Computed values

Sc4Sb3S in Cmmm by DFT-HSE06 → minimum optical phonon frequency ω_min at the Γ point (imaginary modes negative) 75.28 cm⁻¹
NaSr2InBr6 in R3 by DFT-PBEsol → elastic constant C33 22.14 GPa, elastic constant C44 7.28 GPa, ν (Hill average) 0.378, polycrystalline P-wave velocity 2.675 km s⁻¹, transverse wave speed cT in a polycrystalline solid 1.185 km s⁻¹, elastic-constant Debye temperature TD 121.2 K